Computed values

We ran r2SCAN+U and PBEsol+U on SrCrP2O7 in P2_1/c, no. 14 and found that its electronic permittivity is 3.00, its ionic permittivity is 4.30, its refractive index is 1.73, its birefringence is 0.031, its reflectance below the gap is 0.072 and its electronic polarisability is 13.5 Å³ per formula unit.
When CaS3O10 in P21/c is calculated with r2SCAN meta-GGA, the electronic permittivity is 2.38, the ionic permittivity is 3.26, the refractive index is 1.54, the birefringence is 0.019, the reflectance below the gap is 0.046 and the electronic polarisability is 14.5 Å³ per formula unit.
When Li6UO6 in R-3m, no. 166 is calculated with r2SCAN meta-GGA, the electronic permittivity is 3.04, the ionic permittivity is 3.59, the refractive index is 1.74, the birefringence is 0.065, the reflectance below the gap is 0.073 and the electronic polarisability is 14.4 Å³ per formula unit.
When Hf3N4 in R-3m, no. 166 is calculated with HSE06 hybrid DFT, the electronic permittivity is 8.06, the refractive index is 2.84, the birefringence is 0.187, the reflectance below the gap is 0.230 and the electronic polarisability is 14.1 Å³ per formula unit.
When Zr3WN6 in Cmc2_1, no. 36 is calculated with HSE06 hybrid DFT, the electronic permittivity is 7.97, the refractive index is 2.82, the birefringence is 0.174, the reflectance below the gap is 0.227 and the electronic polarisability is 20.9 Å³ per formula unit.
When KNpO2(NO3)3 in C2/c, no. 15 is calculated with r2SCAN and HSE06, the electronic permittivity is 2.42, the refractive index is 1.55, the birefringence is 0.165, the reflectance below the gap is 0.047, the electronic polarisability is 17.5 Å³ per formula unit and the highest polar longitudinal frequency is 1588 cm-1.
We ran HSE06 hybrid DFT on CaH4P2O8 in P-1, no. 2 and found that its electronic permittivity is 2.46, its refractive index is 1.57, its birefringence is 0.063, its reflectance below the gap is 0.049 and its electronic polarisability is 11.7 Å³ per formula unit. When it is measured, the refractive index is 1.548 (triclinic, single crystal, at 610 nm, least principal value).
We ran HSE06 hybrid DFT on CsCl-type CsAu in Pm-3m and found that its electronic permittivity is 5.21, its refractive index is 2.28, its birefringence is 0.000, its reflectance below the gap is 0.153 and its electronic polarisability is 10.9 Å³ per formula unit.